c-boron nitride by HSEsol → theoretical band gap 5.72 eV [experiment: band gap 6.0 eV (cubic (zincblende), indirect)]
Cu3K2S2Br (space group R-3m) by an optimally tuned hybrid with spin-orbit coupling → theoretical band gap 3.15 eV
ZnK2SiTe4 (space group I-42m) by DD-r2SCANH with spin-orbit coupling → theoretical band gap 1.92 eV
CuNbMoO6 (space group Cm) by DFT-HSE06 → theoretical band gap 1.06 eV